Calculations on Y₂Bi₄S₉ (P3̄c1) with r²SCAN+rVV10 yield a closest Y–S contact distance of 2.71 angstrom and a closest Bi–S contact distance of 2.77 angstrom. With r²SCAN, we obtain for Na2CeP2 (P-3m1) a closest Na–P contact distance of 2.82 angstrom and a closest Ce–P contact distance of 2.90 angstrom. Calculations on K₃Ce₃HfSe₈ (R3̄m) with r²SCAN+rVV10 yield a closest Hf–Se contact distance of 2.72 angstrom, a closest Ce–Se contact distance of 2.96 angstrom and a closest K–Se contact distance of 3.28 angstrom. Calculations on La₃CuGa₃ (C2/m) with r²SCAN yield a d_NN(Ga–Ga) of 2.56 angstrom, a closest Cu–Ga contact distance of 2.60 angstrom and a closest La–Ga contact distance of 3.13 angstrom. With r²SCAN, we obtain for Sc₃Hf₃TiN₈ (R3̄m) a closest Ti–N contact distance of 2.09 angstrom, a closest Hf–N contact distance of 2.21 angstrom and a closest Sc–N contact distance of 2.24 angstrom. With r²SCAN, we obtain for MnPtCu₁₄ (Amm2) a d_NN(Cu–Cu) of 2.51 angstrom, a closest Mn–Cu contact distance of 2.56 angstrom and a closest Pt–Cu contact distance of 2.56 angstrom. Calculations on C₁₁H₁₄N₃O₅P (P1̄) with r²SCAN+rVV10 yield a closest H–O contact distance of 0.98 angstrom, a closest C–H contact distance of 1.08 angstrom, a d_NN(N–N) of 1.14 angstrom, a d_NN(C–C) of 1.39 angstrom, a closest C–O contact distance of 1.39 angstrom and a closest P–O contact distance of 1.48 angstrom. With r²SCAN, we obtain for Sc3Pd4Sn4 (Immm) a closest Pd–Sn contact distance of 2.63 angstrom and a closest Sc–Sn contact distance of 3.04 angstrom. Calculations on Ba3SiS5 (I4/mcm) with r²SCAN+rVV10 yield a closest Si–S contact distance of 2.11 angstrom and a closest Ba–S contact distance of 3.11 angstrom. Calculations on Tl4I3Br (P2/c) with r²SCAN+rVV10 yield a closest Tl–Br contact distance of 3.32 angstrom and a closest Tl–I contact distance of 3.42 angstrom. With r²SCAN+rVV10, we obtain for C12H12Cl2N2Zn (P21/m) a closest H–C contact distance of 1.08 angstrom, a closest N–C contact distance of 1.34 angstrom, a closest N–Zn contact distance of 2.04 angstrom and a closest Zn–Cl contact distance of 2.20 angstrom. Calculations on CaHgSiO₄·H₂O (Cc) with r²SCAN yield a closest H–O contact distance of 0.99 angstrom, a closest Si–O contact distance of 1.61 angstrom, a closest Hg–O contact distance of 2.05 angstrom and a closest Ca–O contact distance of 2.31 angstrom. With r²SCAN+rVV10, we obtain for Cs₂LiGdI₆ (Fm3̄m) a closest Li–I contact distance of 2.93 angstrom, a closest Gd–I contact distance of 3.02 angstrom and a closest Cs–I contact distance of 4.21 angstrom. With r²SCAN, we obtain for Sr₃Ag₈In₃ (Immm) a d_NN(Ag–Ag) of 2.79 angstrom, a closest Ag–In contact distance of 2.81 angstrom and a closest Sr–Ag contact distance of 3.31 angstrom. With r²SCAN, we obtain for V₅Mn₆Ga (Immm) a closest V–Mn contact distance of 2.56 angstrom and a closest Mn–Ga contact distance of 2.62 angstrom. Calculations on Y2Mo4Cu3C3 (C2/c) with r²SCAN yield a closest Mo–C contact distance of 2.07 angstrom, a closest Y–C contact distance of 2.47 angstrom and a d_NN(Cu–Cu) of 2.71 angstrom.